First-principles data

r2SCAN+rVV10 predicts that trigonal Mg3BiAs2P (P3m1) has a formation energy per atom of -0.5 eV atom⁻¹.
r2SCAN meta-GGA gives orthorhombic CaGa5Si3 (Cmcm) a formation energy per atom of -0.1 eV atom⁻¹.
r2SCAN meta-GGA gives cubic RbAu (rubidium auride) (P-43n) a formation energy per atom of -0.3 eV atom⁻¹.
r2SCAN+U predicts that monoclinic CuB2O4 (copper metaborate) (Pc) has a formation energy per atom of -2.1 eV atom⁻¹.
r2SCAN+rVV10 gives hexagonal K3As (potassium arsenide) (P6_3/mmc) a formation energy per atom of -0.5 eV atom⁻¹. Experimentally, it has a formation enthalpy of -186.2 kJ/mol (298 K).
r2SCAN meta-GGA predicts that La2Mn3Ni4Ga3 (P6/mmm) has a formation energy per atom of -0.4 eV atom⁻¹.
r2SCAN meta-GGA predicts that Sr4Mo4O11 (Pba2) has a formation energy per atom of -2.2 eV atom⁻¹.
r2SCAN+rVV10 predicts that cubic MnNi2Bi (Fm-3m) has a formation energy per atom of 0.1 eV atom⁻¹.
r2SCAN meta-GGA gives orthorhombic Zr5Al3C2 (Cmcm) (NM calculation) a formation energy per atom of -0.7 eV atom⁻¹.
r2SCAN meta-GGA gives Si2BAs (P-42c) a formation energy per atom of -0.1 eV atom⁻¹.
r2SCAN+U predicts that triclinic HoCr2O5 (P-1) has a formation energy per atom of -2.7 eV atom⁻¹.
r2SCAN meta-GGA gives trigonal In2NbO3 (P-3) a formation energy per atom of -1.9 eV atom⁻¹.
r2SCAN+rVV10 predicts that orthorhombic Ag2SiSe3 (Cmc2_1) (NM calculation) has a formation energy per atom of -0.3 eV atom⁻¹.
r2SCAN meta-GGA predicts that tetragonal Zr2Ir3Pt3 (P4mm) has a formation energy per atom of -1.0 eV atom⁻¹.
r2SCAN+D4 gives trigonal Ge2As2Te5 (P-3m1) a formation energy per atom of 0.0 eV atom⁻¹.
r2SCAN meta-GGA gives orthorhombic ScNbO3 (Pbca) a formation energy per atom of -3.2 eV atom⁻¹.
r2SCAN meta-GGA predicts that Fe7CoRh6 (R-3) has a formation energy per atom of -0.2 eV atom⁻¹.
r2SCAN meta-GGA gives orthorhombic ScTi3CoPd11 (Amm2) a formation energy per atom of -0.7 eV atom⁻¹.
r2SCAN meta-GGA predicts that RaTe (Cmcm) has a formation energy per atom of -1.9 eV atom⁻¹.
r2SCAN+rVV10 gives Hf6O12(O2) (P-1) a formation energy per atom of -3.4 eV atom⁻¹.
r2SCAN meta-GGA gives CeY2Fe9 (R-3m) a formation energy per atom of 0.0 eV atom⁻¹.
r2SCAN meta-GGA predicts that tetragonal BaAuInO4 (P4/nmm) has a formation energy per atom of -1.4 eV atom⁻¹.
r2SCAN meta-GGA predicts that Heusler Ru2TiSn (Fm-3m) has a formation energy per atom of -0.6 eV atom⁻¹.
r2SCAN+rVV10 gives rhombohedral MgC (R-3m) a formation energy per atom of 0.0 eV atom⁻¹.
HSE06 hybrid DFT predicts that rhombohedral NaBiCuTaO6 (R3) has a formation energy per atom of -1.6 eV atom⁻¹.
r2SCAN meta-GGA gives orthorhombic SrSc3As3 (Cmcm) a formation energy per atom of -1.3 eV atom⁻¹.
r2SCAN+rVV10 gives MgGeS3 (P-1) (no spin) a formation energy per atom of -0.9 eV atom⁻¹.
r2SCAN meta-GGA gives rhombohedral ordered Hg0.25Zn0.75Se0.75S0.25 (R3m) a formation energy per atom of -0.7 eV atom⁻¹.
r2SCAN meta-GGA gives orthorhombic barium disilicide a formation energy per atom of -0.5 eV atom⁻¹. Measurements on it find a formation enthalpy of -36.6 kcal/mol (298 K).
r2SCAN+U predicts that cubic Cs2SrFe12O20 (Fm-3) has a formation energy per atom of -1.7 eV atom⁻¹.
r2SCAN meta-GGA predicts that CaTiN2 (I41/amd) has a formation energy per atom of -1.4 eV atom⁻¹.
r2SCAN+rVV10 gives trigonal FeScSe3 (P3m1) a formation energy per atom of -1.1 eV atom⁻¹.